Computed values

Zn8P2SeS3Br2 in P-4; HSE06 hybrid DFT; net moment: 0.00 μB per atom
MoVLiO6 in P-1; r2SCAN meta-GGA; net moment: 0.00 μB per atom
Co2Ta4C in Fd-3m; r2SCAN meta-GGA; net moment: 0.47 μB per atom
Rh2ZrY in Amm2; r2SCAN meta-GGA; net moment: 0.00 μB per atom
Pt5Ag4B in Cm; r2SCAN meta-GGA; net moment: 0.00 μB per atom
Al16Zn8MnW6V in P2/m; r²SCAN+rVV10 (remark: the magnetic order is undecided); net moment: 0.08 μB per atom
Nb2BaO6 in C2/m; r2SCAN meta-GGA; net moment: 0.00 μB per atom
Li4P2Se6 in P-31m; HSE06 hybrid DFT; net moment: 0.00 μB per atom